DFT results

r2SCAN+SOC run on Al4Ga3Ba (space group P4/mmm, no. 123) (remark: doubtful) finished: D(E) averaged from about 0.4 eV below to about 0.4 eV above EF = 0.234 states/eV per atom
MGGAC run on EuCd11 (space group I41/amd), neutral He interstitial, 24-atom cell finished: D(E) averaged from about 0.4 eV below to about 0.4 eV above EF = 0.480 states/eV per atom, spin polarisation in the vicinity of the Fermi level = 54.20 %, net magnetic moment of the simulation cell (spin only) = 14.18 Bohr magnetons, largest atomic spin magnetic moment = 6.610 Bohr magnetons
hybrid DFT (HSE06) run on Ga6Y2La (space group P-31m, no. 162), neutral lanthanum antisite on the yttrium site (LaY), 27 atoms/cell finished: D(E) averaged from about 0.4 eV below to about 0.4 eV above EF = 0.355 states/eV per atom
vdW-DF-C09 run on InNi4Zr (space group F-43m, no. 216), gold-for-nickel substitution (AuNi), 1 in every 16 substituted finished: D(E) averaged from about 0.4 eV below to about 0.4 eV above EF = 0.847 states/eV per atom
rVV10 run on TaWS3Te (space group P1), neutral W-on-S antisite (site 5 of 6), 24-atom cell finished: D(E) averaged from about 0.4 eV below to about 0.4 eV above EF = 0.349 states/eV per atom
AM05 run on NbPdGe (space group P-62m) finished: D(E) averaged from about 0.4 eV below to about 0.4 eV above EF = 0.721 states/eV per atom
DFT (PBEsol) run on Sn3Si4 (space group C2/m, no. 12), neutral vacancy on the tin sublattice (VSn) (site 3 of 3), 42 atoms/cell finished: D(E) averaged from about 0.4 eV below to about 0.4 eV above EF = 0.178 states/eV per atom
DFT (r2SCAN) run on L21 Fe2MnSi, rhenium-for-manganese substitution (ReMn), 1 in every 8 substituted finished: D(E) averaged from about 0.4 eV below to about 0.4 eV above EF = 0.686 states/eV per atom, spin polarisation in the vicinity of the Fermi level = 87.90 %, net magnetic moment of the simulation cell (spin only) = 24 Bohr magnetons, largest atomic spin magnetic moment = 2.906 Bohr magnetons
SOGGA11 run on Sn3In5 (space group P4/mmm, no. 123), neutral vacancy on the indium sublattice (VIn) (site 3 of 3), 32 atoms/cell (remark: doubtful) finished: D(E) averaged from about 0.4 eV below to about 0.4 eV above EF = 0.482 states/eV per atom
optB88-vdW run on Au4Ti (space group I4/m, no. 87), hafnium-for-gold substitution (HfAu), 6.25% Hf doping finished: D(E) averaged from about 0.4 eV below to about 0.4 eV above EF = 0.726 states/eV per atom
optB88-vdW run on NiCoTi2Si2 (space group Pmc21, no. 26), neutral cobalt antisite on the nickel site (CoNi), 24 atoms/cell (remark: doubtful: the average over energy may be far from the value at the Fermi level itself, and can even change the other way) finished: D(E) averaged from about 0.4 eV below to about 0.4 eV above EF = 0.748 states/eV per atom
DFT (r2SCAN) run on Ni2Ge (dinickel germanide) (space group P63/mmc, no. 194), arsenic-for-nickel substitution (AsNi) (11-fold site), 1 in every 24 substituted finished: D(E) averaged from about 0.4 eV below to about 0.4 eV above EF = 0.499 states/eV per atom